First-principles data

formula  space group  case  method  remark  result
monoclinic Ag2Ba3S4  C2/m  n-type conduction  HSE06 + SOC  -  maximum power factor divided by relaxation time at 300 K with a Seebeck coefficient magnitude of at least 100 μV/K 5.1 ×10¹⁰ W/(m K² s)
trigonal InScMnF6  P312  -  r²SCAN+U  -  minimum Sc–F interatomic distance 2.03 Å; minimum Mn–F interatomic distance 2.13 Å; minimum In–F interatomic distance 2.77 Å
triclinic K2ZnCr4O14·2H2O  P-1  n-type conduction  r²SCAN + SOC  The electrons are so heavy that they may hop rather than move in bands, which the calculation assumes  maximum S²σ/τ at 300 K 3.5 ×10¹⁰ W/(m K² s); maximum S²σ/τ at 600 K 3.3 ×10¹⁰ W/(m K² s); maximum S²σ/τ at 900 K 3.0 ×10¹⁰ W/(m K² s)
cubic NbCa6O8  Fm-3m  -  r2SCAN meta-GGA  -  1D u_rms(Ca) at 298 K 0.075 Å; 1D u_rms(Nb) at 298 K 0.059 Å; 1D u_rms(O) at 298 K 0.077 Å